When Tl2SrThCl8 [Pmmm] is calculated with r²SCAN+rVV10 shifted to the HSE06 gap, the static index of refraction (electronic only) is 1.88, the electronic contribution to the dielectric constant is 3.55, the RI at 589 nm is 1.93, the long-wavelength birefringence is 0.047, the birefringence at 589 nm is 0.055 and the constringence is 28.
We ran r²SCAN on TlMnTeO6 [P312] and found that its mean Mn spin magnetic moment including the spin polarization it induces is 2.32 Bohr magnetons.
When Na2MnRh2Se6 [C2/m, #12] is calculated with r²SCAN, the minimum manganese–selenium bond distance d_min is 2.50 Å, the minimum rhodium–selenium bond distance d_min is 2.50 Å and the minimum sodium–selenium bond distance d_min is 2.98 Å.
We ran r²SCAN on Cs5PtAu2 [Pbam] and found that its unscreened plasma frequency is 1.62 eV, its Fermi-surface rms average of vF is 2.86 ×10⁵ m/s, its bulk resistivity × electron mean free path is 55.9 ×10⁻¹⁶ Ω m², its smallest principal plasma frequency is 1.02 eV, its highest plasma frequency ωp in any direction is 2.35 eV and its figure of merit ρλ along the optimal transport axis is 27.6 ×10⁻¹⁶ Ω m².
When AgZn5Al6 [Cmmm, #65] is calculated with r²SCAN, the unscreened plasma frequency is 9.89 eV, the Fermi-surface rms average of vF is 14.0 ×10⁵ m/s, the bulk resistivity × electron mean free path is 7.37 ×10⁻¹⁶ Ω m², the smallest principal plasma frequency is 9.48 eV, the highest plasma frequency ωp in any direction is 10.56 eV and the figure of merit ρλ along the optimal transport axis is 6.54 ×10⁻¹⁶ Ω m².
When Ca2AsP [P-6m2] is calculated with r²SCAN+rVV10 shifted to the HSE06 gap, the computed absorption onset relative to the band gap is 0.08 eV, the photon energy hν at the 10 per micron onset of direct absorption is 2.20 eV and the ideal solar cell efficiency for a 0.5 μm thick absorber with direct absorption only is 21.1 %.
When RhPd3Pt2 [P4/mmm, #123] is calculated with r²SCAN, the average interband contribution to Im(ε) in the 800–2500 nm range is 60.
When WMnNi6 [P4/mmm, #123] is calculated with r²SCAN, the single-crystal elastic constant C11 is 320 GPa, the single-crystal elastic constant C12 is 168 GPa, the single-crystal elastic constant C13 is 174 GPa, the single-crystal elastic constant C33 is 306 GPa, the single-crystal elastic constant C44 is 143 GPa and the single-crystal elastic constant C66 is 140 GPa.
We ran r²SCAN+rVV10 on InCr3VTe8 [R3m, #160] and found that its log-log slope of magnetic moment versus volume is 0.56 and its modulus of hydrostatic compression is 42.5 GPa.
We ran r²SCAN on Zr2FeRu [P4/mmm, #123] and found that its interband imaginary permittivity ε″ at 3 eV is 20 and its interband imaginary permittivity ε″ at 5 eV is 14.
When Y2Te4SO14 [P-1] is calculated with r²SCAN, the hull distance is 0.0 meV atom⁻¹, the atomisation energy per atom is 4.78 eV per atom, the ρ is 5.17 g/cm³ and the ΔHf (incl. SOC) is -1.907 eV per atom.
When Ti3Nb3Sb2 [Pmm2] is calculated with r²SCAN, the single-crystal elastic constant C11 is 235 GPa, the single-crystal elastic constant C12 is 94.3 GPa, the single-crystal elastic constant C13 is 106 GPa, the single-crystal elastic constant C22 is 226 GPa, the single-crystal elastic constant C23 is 113 GPa and the single-crystal elastic constant C33 is 234 GPa.
We ran r²SCAN+rVV10 on Cs2Hg3I8 [Cm, #8] and found that its density-of-states mass of conduction electrons is 0.39 mₑ, its effective density of states in the conduction band at 300 K is 6.2e+18 per cm³, its splitting between the lowest and second-lowest conduction bands is 0.65 eV, its mh is 1.2 mₑ, its hole DOS mass mdh is 1.4 mₑ and its hole effective density of states (Nv) at 300 K is 4.1e+19 per cm³.
We ran r²SCAN on CaCoGa5 [P4/mmm, #123] and found that its mean atoms-in-molecules (AIM) charge on Ca is 1.23 e, its mean atoms-in-molecules (AIM) charge on Co is -0.57 e and its mean atoms-in-molecules (AIM) charge on Ga is -0.13 e.
We ran r²SCAN+rVV10 on C9H13Cl2N3O [P-1] and found that its number of electrons in occupied 2p states per N atom is 3.5, its N 2p-band center vs. VBM (occupied states) is -7.15 eV, its number of electrons in occupied 3p states per Cl atom is 5.7 and its Cl 3p-band center vs. VBM (occupied states) is -1.25 eV.
When ScCo2Ge2 [I4/mmm, #139] is calculated with r²SCAN, the average interband contribution to Im(ε) in the 800–2500 nm range is 32.
We ran r²SCAN shifted to the HSE06 gap on EuAl3(BO3)4 (europium aluminium borate) [C2, #5] and found that its n at 589 nm along the indicatrix axis 48° from the crystallographic c axis is 1.70, its refractive index along the b axis at 589 nm is 1.84 and its index of refraction at 589 nm along a principal axis tilted 24° from a is 1.86.
We ran r²SCAN+rVV10 shifted to the HSE06 gap on Sn4SF6 [Cmc21, #36] and found that its refractive index for 589 nm light polarised parallel to the a-axis is 2.13, its refractive index along the b axis at 589 nm is 2.21 and its index of refraction along c at a wavelength of 589 nm is 2.23.
When Tl2In2TeSe3 [Fmm2] is calculated with r²SCAN+rVV10, the electron effective mass m* is 0.47 mₑ.
We ran r²SCAN on Cs4AmO4 [C2/m, #12] and found that its ΔHf is -1.86 eV per atom.
When Ag12TeO7 [R-3, #148] is calculated with r²SCAN, the N(EF) with SOC is 0.23 per eV per atom.
We ran r²SCAN on V2Zn3 [I4/mmm, #139] and found that its interband imaginary permittivity ε″ at 0.5 eV is 30, its interband imaginary permittivity ε″ at 0.75 eV is 30, its interband imaginary permittivity ε″ at 1 eV is 22, its interband imaginary permittivity ε″ at 1.25 eV is 16, its interband imaginary permittivity ε″ at 1.5 eV is 19 and its interband imaginary permittivity ε″ at 2 eV is 26.
When TiSbS3 [Pnma, #62] is calculated with r²SCAN+rVV10, the incompressibility is 40 GPa.
We ran r²SCAN on ScCoCuSi2 [I-4m2] (remark: metallic, and in good metals electrons carry most of the heat) and found that its Pugh's ratio B/G is 1.73, its speed of longitudinal sound waves is 6.86 km/s, its sound velocity vT (shear mode) is 3.92 km/s, its vm is 4.36 km/s, its T_Debye is 537 K and its minimum lattice thermal conductivity κ_min is 1.4 W/m-K.
When Y2In3NpTe6 [C2/m, #12] is calculated with r²SCAN+rVV10, the density-of-states mass of conduction electrons is 2.1 mₑ, the effective density of states in the conduction band at 300 K is 7.6e+19 per cm³, the gap to the next-higher conduction band in the same spin channel is 0.03 eV, the mh is 0.23 mₑ, the hole DOS mass mdh is 0.23 mₑ and the hole effective density of states (Nv) at 300 K is 2.8e+18 per cm³.
When TaCo [Pnma] is calculated with r²SCAN, the ρλ along the worst axis is 49.2 ×10⁻¹⁶ Ω m².
When Na3Sr3GaAs4 [P63mc] is calculated with r²SCAN+rVV10, the hole effective mass in the ab plane is 1.2 mₑ and the m*h,∥c is 0.24 mₑ.
When SrMg(CO3)2 [R-3] is calculated with r²SCAN, the valence-band separation Ev1 − Ev2 is 0.04 eV.
We ran r²SCAN on Zn3Ga [I4/mmm, #139] and found that its intensity reflection coefficient at 450 nm is 82 %, its intensity reflection coefficient at 550 nm is 78 %, its intensity reflection coefficient at 633 nm is 88 % and its intensity reflection coefficient at 650 nm is 90 %.
We ran r²SCAN on Hf4CuGa [P4/mcc] and found that its interband imaginary permittivity ε″ at 0.5 eV is 98, its interband imaginary permittivity ε″ at 0.75 eV is 59, its interband imaginary permittivity ε″ at 1 eV is 34, its interband imaginary permittivity ε″ at 1.25 eV is 24, its interband imaginary permittivity ε″ at 1.5 eV is 20 and its interband imaginary permittivity ε″ at 2 eV is 15.
We ran r²SCAN+rVV10 on RhSBr [C2/m, #12] and found that its computed band gap is 0.89 eV.
When CrO(OH) [Pmn21] is calculated with r²SCAN+U, the net magnetization is 0.00 μB/atom.